When the ZrF₃-NHZr(OH)₃ + HF₂⁻ reaction in water (Zr–N cleavage, cluster model of an oxidized Zr nitride surface) (extra explicit H2O: 3, etchant: 1 mol/L, path: alternative to lowest found, mechanism: metal binds incoming group first) is calculated with r2SCAN-D4/SMD//B3LYP-D4 (remark: this method missed its lab check; the metal has fewer neighbors than in many solids, so may react far more easily than its film; the metal may hold too few waters; ωB97M-V's barriers on metals are below measured ones; forms with a further bridge, which can be much lower, were left out), the largest free energy barrier at 25 °C measured from the reactants or any preceding minimum is 88.8 kJ/mol. We ran ωB97M-V/SMD//B3LYP-D4 on the oxidation of the Si–Ge linkage in the SiGe model compound Si(SiH₃)₂(OH)–GeH₃ with AcOOH in H2O (extra explicit H2O: 3, etchant: 1 mol/L, reaction type: multistep oxidation) (remark: this method missed its lab check; ωB97M-V's barriers for Ge and SiGe are far above those from measured etch rates) and found that its largest free energy barrier at 25 °C measured from the reactants or any preceding minimum is 88.1 kJ/mol, its common logarithm of the transition-state theory (TST) rate per bond per second in 1 molar etchant at 25 °C is -2.6 and its per-bond log_10(k_TST/L mol⁻¹ s⁻¹) at 25 °C in the dilute limit is -2.6. When the aqueous oxidation of the Si-H bond of Si(AsH2)(SiH3)(OH)-H (a cluster model of silicon with arsenic) by peracetic acid (+3 explicit H2O, 1 M etchant, 1-step oxidation) is calculated with LC-ωPBE-D3(BJ)/SMD//B3LYP-D4 (remark: this method missed its lab check), the largest free energy barrier at 25 °C measured from the reactants or any preceding minimum is 131.5 kJ/mol and the common logarithm of the transition-state theory (TST) rate per bond per second in 1 molar etchant at 25 °C is -10.2. We ran LC-ωPBE-D3(BJ)/SMD//B3LYP-D4 on the aqueous cleavage of the Ge-Si bond of Ge(SiH3)3-SiH3 (a cluster model of SiGe) by water (3 further explicit waters, in pure water, an alternative to the lowest path found, direct path with no adduct) (remark: this method missed its lab check; ωB97M-V's barriers for Ge and SiGe are far above those from measured etch rates) and found that its largest free energy barrier at 25 °C measured from the reactants or any preceding minimum is 243.7 kJ/mol. When the aqueous cleavage of the B-O bond of B(OH)2-OSi(OH)3 (a cluster model of borosilicate glass) by water (helped by ethylenediamine) (3 further explicit waters, etchant at 1 mol/L, associative path) is calculated with LC-ωPBE-D3(BJ)/SMD//B3LYP-D4 (remark: this method missed its lab check), the largest free energy barrier at 25 °C measured from the reactants or any preceding minimum is 48.7 kJ/mol and the common logarithm of the transition-state theory (TST) rate per bond per second in 1 molar etchant at 25 °C is 4.3. We ran r2SCAN-D4/SMD//B3LYP-D4 on aqueous Ge-H hydrolysis of the SiGe model cluster Ge(SiH₃)₂F-H by H2O (pure water, 3 explicit water molecules added, via the associative pathway) (remark: this method missed its lab check; ωB97M-V's barriers for Ge and SiGe are far above those from measured etch rates) and found that its largest free energy barrier at 25 °C measured from the reactants or any preceding minimum is 108.9 kJ/mol and its log10 k (Eyring, per bond, k in s⁻¹, 25 °C, pure water) is -6.3. We ran ωB97M-V/SMD//B3LYP-D4 on the aqueous cleavage of the Si-As bond of Si(OH)3-AsH2 (a cluster model of arsenic-doped silicon) by F⁻ (3 extra explicit H2O, [etchant] = 1 M, associative pathway) (remark: this method missed its lab check) and found that its largest free energy barrier at 25 °C measured from the reactants or any preceding minimum is 38.8 kJ/mol, its common logarithm of the transition-state theory (TST) rate per bond per second in 1 molar etchant at 25 °C is 6.0 and its per-bond log_10(k_TST/L mol⁻¹ s⁻¹) at 25 °C in the dilute limit is 6.0. We ran DLPNO-CCSD(T)/CBS//B3LYP-D4 plus ωB97M-V/SMD solvation on the aqueous cleavage of the Si-H bond of Si(SiH3)3-H (a cluster model of silicon) by water (helped by F⁻) (3 further explicit waters, etchant at 1 mol/L, associative path) (remark: this method missed its lab check) and found that its largest free energy barrier at 25 °C measured from the reactants or any preceding minimum is 139.4 kJ/mol and its common logarithm of the transition-state theory (TST) rate per bond per second in 1 molar etchant at 25 °C is -11.6.